| Crystal | Space group | Case | Functional | N(E) within ~0.4 eV of E_F [states/eV per atom] |
|---|---|---|---|---|
| SrLaY2Co | P2/m | Sc-for-La substitution, on 1 of 6 sublattice sites | DFT (r2SCAN) | 1.084 |